We ran Boltzmann equation in PET-MAD (on a structure that the potential relaxed and DFT didn't) on scheelite zirconium germanate (temperature: 600) and found that its phonon MFP at 50% of cumulative κ<sub>L</sub> at 600 K from the Boltzmann transport equation with an MLIP is 12.0 nm.

When intermetallic Pd<sub>3</sub>CdTl<sub>2</sub> in P6/mmm is calculated with HSE06, the net magnetic moment μ is 0.00 μB/atom.